Computed values

DFT (LDA) predicts that a PtNiSi2(100) slab [Pmn21] (3.5 Å film) has a vacuum work function of 4.68 eV.
DFT (PBEsol) gives a (010)-oriented surface of sinoite (disilicon dinitride oxide) (11.0 Å film) a surface energy γ of 2.17 J/m².